DFT results

Task: estimate the PBE with saddles result for 25 nm grain size Ag–0.6% Ca with Σ5(310) CSL boundaries.
Answer: Ag grain-boundary diffusion activation energy at the post-anneal solute coverage 0.925 eV, residual solute content in the grains 0.075 at% and segregation energy (E_segr) -0.957 eV

Q: What does PBE saddles and defect formation energies, linear in coverage give for Ag with 0.14% Cu, 40 nm grains and Σ5(310) boundaries?
A: The Ag grain-boundary diffusion activation energy at the post-anneal solute coverage is 0.365 eV.